DFT results

Ca3Hf2S7 in #139 | DFT (PBEsol) | formation energy: -1.67 eV per atom
cubic Pt3Al, +1% (111) biaxial strain | DFT (r2SCAN) | density of states within about 0.2 eV of the Fermi level: 0.661 states/eV per atom | mean Fermi velocity: 3.971 10⁵ m/s | energy relative to the unstrained cell: 3.969 meV/atom | mean in-plane stress, positive in tension: 4.083 GPa
Kr in #225 | HSE06+D3 (remark: doubtful: two programs disagree under rVV10) | hole mass (harmonic mean over directions): 2.855 m_e
CaLiAs in #187 | PET-OMAD-S (machine-learned potential) | formation energy: -0.94 eV per atom
NiCuAl2 in #123 | DFT (r2SCAN) | volume: 12.3 Å³ per atom
Sc6IrCo5 in #65 | DFT (r2SCAN) (remark: doubtful; without LO-TO splitting) | highest zone-center phonon: 319 cm⁻¹
LuVPO in #51, +1% (100) biaxial strain | HSEsol | magnetic moment: 0.00 μB per atom
W2SnTe4Se2 in #156 | rVV10 | formation energy: 0.03 eV per atom